- interstitial Li in amorphous SiBCN containing 8% H, Fermi level at mid-gap: DD-PBE0 on r2SCAN geometries (remark: not checked against measurements; the glass is a bond-switching model; the guest binds to a flaw of the glass in some cells) q of the most stable charge state 1 e
- Si (space group Fd-3m), substitutional In on the Si site at a perfect screw dislocation, Burgers vector 1/2⟨110⟩, line along ⟨110⟩, core structure: glide set, reconstructed with a double period, one defect per 15.4 Å of line: HSE06 on r2SCAN geometries (remark: not checked against measurements) stable q (core site, EF − EV = Eg/2) -1 e, most stable charge state in the bulk with the Fermi level at mid-gap -1 e, charge transition level ε(0/-1) at the dislocation core, relative to the bulk VBM 0.41 eV, bulk defect level (0/-1) above Ev 0.13 eV
- interstitial Sb in porous organosilicate glass (SiCOH) (methyl:Si ratio 2:3), Fermi level at mid-gap: DFT-r2SCAN (remark: not checked against measurements; the glass is a bond-switching model) q of the most stable charge state 0.00 e
- SiC (space group P6_3mc), Ti_Si at a 90° Si-core Shockley partial on the (0001) basal plane, 4H polytype, Burgers vector 1/3⟨1-100⟩, line along ⟨11-20⟩, glide plane (0001), core structure: glide set, with the single-period reconstruction, one defect per 12.3 Å of line: HSE06 on r2SCAN geometries (remark: not checked against measurements) stable q (core site, EF − EV = Eg/2) 0.00 e, most stable charge state in the bulk with the Fermi level at mid-gap 0.00 e, charge transition level ε(+2/+1) at the dislocation core, relative to the bulk VBM 0.98 eV, charge transition level ε(+1/0) at the dislocation core, relative to the bulk VBM 1.18 eV, bulk defect level (0/-1) above Ev 3.00 eV
- GaAs (space group F-43m), Fe on Ga's site at the As core of the 30° Shockley partial, Burgers vector 1/6⟨112⟩, line along ⟨110⟩, glide plane (111), core structure: glide set, with its core atoms paired along the line, one defect per 16.0 Å of line: HSE06 on r2SCAN geometries (remark: not checked against measurements) stable q (core site, EF − EV = Eg/2) -1 e, most stable charge state in the bulk with the Fermi level at mid-gap -1 e, bulk defect level (0/-1) above Ev 0.36 eV
- single Mg interstitial in amorphous SiOₓ, x = 1.5, Fermi level at mid-gap: PBEsol on r2SCAN geometries (remark: not checked against measurements; the glass is a bond-switching model; no lower charge was tried) q of the most stable charge state 0.00 e
- interstitial In in amorphous SiOCN containing 11% H, Fermi level at mid-gap: DFT-r2SCAN (remark: not checked against measurements; the glass is a bond-switching model) q of the most stable charge state 1 e
- one extra La atom in amorphous SiC:H containing 42% H, Fermi level at mid-gap: r2SCAN+rVV10 on r2SCAN geometries (remark: not checked against measurements; the glass is a bond-switching model) q of the most stable charge state 1 e
- additional Mg atom in carbon-doped oxide (SiCOH) with one methyl per Si atom, Fermi level at mid-gap: DD-PBE0 on r2SCAN geometries (remark: not checked against measurements; the glass is a bond-switching model) q of the most stable charge state 2 e
- interstitial Na in amorphous SiBCN containing 8% H, Fermi level at mid-gap: PBEsol on r2SCAN geometries (remark: not checked against measurements; the glass is a bond-switching model; the guest binds to a flaw of the glass in some cells) q of the most stable charge state 1 e
- isolated Ca atom dissolved in a-SiOC (9% C, no H), Fermi level at mid-gap: DD-PBE0 on r2SCAN geometries (remark: not checked against measurements; the glass is a bond-switching model) q of the most stable charge state 2 e
- Ag interstitial in a-Na2Si2O5, Fermi level at mid-gap: DD-PBE0 on r2SCAN geometries (remark: not checked against measurements; a learned potential made the glass) q of the most stable charge state 1 e